First-principles data

Calculations on InAl3As4 (space group Cm) with PET-OMAD-S (machine-learned potential) yield an atomic volume of 24.1 Å³ per atom.
With DFT (PBEsol), we obtain for NaCa2CsCl6 (space group R3) an atomic volume of 28.8 Å³ per atom.
Calculations on CuZnHgBS4 (space group I-4) with SevenNet-l3i5 (machine-learned potential) yield an atomic volume of 18.4 Å³ per atom.
Calculations on K2TeI4 (space group I4/mmm) with BEEF-vdW yield an atomic volume of 47.6 Å³ per atom.
Calculations on Al7N4Sb3 (space group R3m) with r2SCAN meta-GGA yield an atomic volume of 16.9 Å³ per atom.
Calculations on Ge6SiC (space group Pm) with DFT (PBEsol) yield an atomic volume of 19.4 Å³ per atom.
With r2SCAN meta-GGA, we obtain for LiZrRhSn (space group F-43m) an atomic volume of 16.7 Å³ per atom.
With optB88-vdW, we obtain for LiLuOS (space group P4/nmm) an atomic volume of 15.2 Å³ per atom.